PdAu2Sn4 [R-3m] | PBEsol | density of states within about 0.2 eV of the Fermi energy: 0.421 states/eV per atom